Computed values

* Ir (Fm-3m, cubic), cleavage through a sheet of interstitial H in the (111) plane, 15.63 H atoms/nm² (1 per primitive in-plane cell), charge-neutral supercell, cleaved between atomic layers 2.22 Å apart: RPBE on rescaled r2SCAN geometries (remark: not checked against measurements) change in unrelaxed cleavage energy per H atom with respect to the pristine crystal -1.18 eV, σ_max of the rigid traction–separation curve (estimated at the r²SCAN peak position) 17.2 GPa, relative change in peak traction compared with the pure crystal, estimated at the r2SCAN peak opening -54.3 %